Computed values

Q: What does PBEsol give for indium and yttrium co-doped AlN, rocksalt phase, at 8.33% and 8.33% of the cation sites, respectively (unstressed, disorder represented by a single Al40In4Y4N48 quasirandom cell) (remark: not checked against measurements)?
A: The lattice constant a is 4.199 Å.

Q: What does HSE06 give for a pair made of Ga incorporated on the Hf sublattice and Sc incorporated on the Hf sublattice in hafnium zirconate (HfZrO4) (Pc, No. 7) (polar orthorhombic phase, Hf and Zr in alternate (001) planes, charge -1, spin 1/2, about C1 symmetry, nucleus: Hf with 7 O at 2.03 to 2.26 Å, 3.75 Å from the atom with the most spin) (remark: this charge is never the stable one; the isotropic part lacks core polarization)?
A: The isotropic ¹⁷⁷Hf hyperfine coupling a is -3.35 MHz and the axial ¹⁷⁷Hf hyperfine coupling b (A∥ = a + 2b) is 0.10 MHz.

In experiments on CdTe (F-43m), the defect level below the conduction band is 14.8 meV (for I, donor, Te site, Hall effect).
Q: What does HSE06 + a hydrogenic model with r2SCAN's band mass give for I incorporated on the Te sublattice in zinc-blende cadmium(II) telluride (remark: spin-orbit coupling matters here, and is left out; this method missed its lab check)?
A: The transition level above valence band (+1/0) is 1.56 eV and the transition level below conduction band (+1/0) is 0.01 eV.

Q: What does HSE06 give for a pair made of Mg incorporated on the Al sublattice and an Al vacancy in rhombohedral perovskite lanthanum aluminium oxide (minimum-energy configuration at every charge state) (remark: rough, as the host's stress is far from linear; not checked against measurements)?
A: The relaxation volume (charge -2, Fermi level at the valence band top) is 13.5 Å³, the relaxation volume (charge -2, Fermi level at the conduction band bottom) is 16.4 Å³, the slope of the formation energy with tensile biaxial strain in the (001) plane (charge -2, Fermi level at the valence band top) is -341 meV/%, the slope of the formation energy with tensile strain under uniaxial stress along [100] (charge -2, Fermi level at the valence band top, minimum over orientations) is -98 meV/% and the slope of the formation energy with tensile strain under uniaxial stress along [100] (charge -2, Fermi level at the valence band top, maximum over orientations) is -56 meV/%.